1. AlH3(C2H4)(g) dissociating to AlH3(g) and C2H4(g): PBE0-D3(BJ)//ωB97X-D3(BJ) (remark: not checked against measurements) bond strength (BDE, 0 K) 0.50 eV
2. unimolecular decomposition of BClBr2(g) to BClBr(g) and Br(g): ωB97M-V//ωB97X-D3(BJ) (remark: not checked against measurements) bond strength (BDE, 0 K) 4.26 eV
3. gas-phase dissociation Sb(vinyl)2 → Sb(vinyl) + C2H3: CCSD(T)//ωB97X-D3(BJ) (remark: not checked against measurements) bond strength (BDE, 0 K) 2.66 eV
4. the gas-phase dissociation AlOBr → AlO + Br: B2GP-PLYP-D3(BJ)//ωB97X-D3(BJ) (remark: not checked against measurements) bond strength (BDE, 0 K) 3.87 eV
5. gas-phase dissociation MoCp2 → MoCp + Cp: B2GP-PLYP-D3(BJ)//ωB97X-D3(BJ) (remark: not checked against measurements) bond strength (BDE, 0 K) 5.70 eV
6. Te–CF3 bond cleavage in gas-phase Te(CF3): B2GP-PLYP-D3(BJ)//ωB97X-D3(BJ) (remark: not checked against measurements) bond strength (BDE, 0 K) 2.07 eV
7. RuO2(OH)2(g) dissociating to RuO2(OH)(g) and OH(g): B2GP-PLYP-D3(BJ)//ωB97X-D3(BJ) (remark: not checked against measurements) bond strength (BDE, 0 K) 2.94 eV
8. unimolecular decomposition of H2SO4(g) to HOSO3(g) and H(g), parent molecule: sulfuric acid: B2GP-PLYP-D3(BJ)//ωB97X-D3(BJ) (remark: not checked against measurements) bond strength (BDE, 0 K) 4.59 eV
9. gas-phase dissociation InCl2(NMe2) → InCl(NMe2) + Cl: PBE0-D3(BJ)//ωB97X-D3(BJ) (remark: not checked against measurements) bond strength (BDE, 0 K) 3.60 eV
10. MoOCl(OH)(g) dissociating to MoOCl(g) and OH(g): r²SCAN-D4//ωB97X-D3(BJ) (remark: not checked against measurements) bond strength (BDE, 0 K) 4.53 eV
11. the gas-phase dissociation AsOBr3 → AsBr3 + O: r²SCAN-D4//ωB97X-D3(BJ) (remark: not checked against measurements) bond strength (BDE, 0 K) 3.13 eV
12. unimolecular decomposition of PtCl2(g) to PtCl(g) and Cl(g): ωB97M-V//ωB97X-D3(BJ) (remark: not checked against measurements) bond strength (BDE, 0 K) 3.34 eV
13. ReO2(NH2)(g) dissociating to ReO2(g) and NH2(g): B2GP-PLYP-D3(BJ)//ωB97X-D3(BJ) (remark: not checked against measurements) bond strength (BDE, 0 K) 4.82 eV
14. gas-phase dissociation Et2S2 → CH3CHSSCH2CH3 + H, parent molecule: diethyl disulfide: ωB97M-V//ωB97X-D3(BJ) (remark: not checked against measurements) bond strength (BDE, 0 K) 3.97 eV
15. gas-phase dissociation In(CH2Ph)Cl2 → InCl2 + CH2Ph: r²SCAN-D4//ωB97X-D3(BJ) (remark: not checked against measurements) bond strength (BDE, 0 K) 1.87 eV
16. the gas-phase dissociation GeBrI → GeI + Br: r²SCAN-D4//ωB97X-D3(BJ) (remark: not checked against measurements) bond strength (BDE, 0 K) 3.43 eV
17. gas-phase dissociation BH(NEt2) → BH + NEt2: CCSD(T)//ωB97X-D3(BJ) (remark: not checked against measurements) bond strength (BDE, 0 K) 4.50 eV
18. gas-phase dissociation Rh(NMe2) → Rh + NMe2: B2GP-PLYP-D3(BJ)//ωB97X-D3(BJ) (remark: not checked against measurements; a ground state's spin is unsure; an atom's spin-orbit lowering may be too small) bond strength (BDE, 0 K) 2.20 eV
19. Zn(NH2)2(g) dissociating to Zn(NH2)(g) and NH2(g): B2GP-PLYP-D3(BJ)//ωB97X-D3(BJ) (remark: not checked against measurements) bond strength (BDE, 0 K) 3.60 eV
20. WF5(SH)(g) dissociating to WF5(g) and SH(g): r²SCAN-D4//ωB97X-D3(BJ) (remark: not checked against measurements) bond strength (BDE, 0 K) 2.67 eV
21. gas-phase dissociation SnMe3(SiH3) → SnMe3 + SiH3: ωB97M-V//ωB97X-D3(BJ) (remark: not checked against measurements) bond strength (BDE, 0 K) 2.89 eV
22. unimolecular decomposition of NH2I(g) to NH2(g) and I(g): B2GP-PLYP-D3(BJ)//ωB97X-D3(BJ) (remark: not checked against measurements) bond strength (BDE, 0 K) 1.73 eV
23. gas-phase dissociation GaMe2(NSi2H6) → GaMe(NSi2H6) + CH3: ωB97M-V//ωB97X-D3(BJ) (remark: not checked against measurements) bond strength (BDE, 0 K) 3.27 eV
24. unimolecular decomposition of MnF4(g) to MnF3(g) and F(g): CCSD(T)//ωB97X-D3(BJ) (remark: not checked against measurements; some of this molecule's thresholds have a large triples correction) bond strength (BDE, 0 K) 2.33 eV
25. gas-phase dissociation Sn(tBu)(NMe2)2 → Sn(NMe2)2 + tBu: PBE0-D3(BJ)//ωB97X-D3(BJ) (remark: not checked against measurements) bond strength (BDE, 0 K) 0.53 eV
26. the gas-phase dissociation Sb(NH2)2 → Sb(NH2) + NH2: B2GP-PLYP-D3(BJ)//ωB97X-D3(BJ) (remark: not checked against measurements; a ground state's spin is unsure) bond strength (BDE, 0 K) 2.57 eV
27. gas-phase dissociation SnCl3(acac) → SnCl2(acac) + Cl, acac: acetylacetonato: B2GP-PLYP-D3(BJ)//ωB97X-D3(BJ) (remark: not checked against measurements) bond strength (BDE, 0 K) 3.45 eV
28. unimolecular decomposition of BCl2(NSi2H6)(g) to BCl(NSi2H6)(g) and Cl(g): CCSD(T)//ωB97X-D3(BJ) (remark: not checked against measurements) bond strength (BDE, 0 K) 5.10 eV
29. unimolecular decomposition of SiH2FBr(g) to SiH2F(g) and Br(g): ωB97M-V//ωB97X-D3(BJ) (remark: not checked against measurements) bond strength (BDE, 0 K) 4.12 eV
30. gas-phase dissociation InMe3(PMe3) → InMe2(PMe3) + CH3: B2GP-PLYP-D3(BJ)//ωB97X-D3(BJ) (remark: not checked against measurements) bond strength (BDE, 0 K) 2.75 eV
31. the gas-phase dissociation WCp(CO)(NO) → WCp(NO) + CO: PBE0-D3(BJ)//ωB97X-D3(BJ) (remark: not checked against measurements; the double hybrid and the other functionals disagree; a ground state's spin is unsure) bond strength (BDE, 0 K) 2.58 eV
32. unimolecular decomposition of CuHF(g) to CuF(g) and H(g): CCSD(T)//ωB97X-D3(BJ) (remark: not checked against measurements) bond strength (BDE, 0 K) 1.81 eV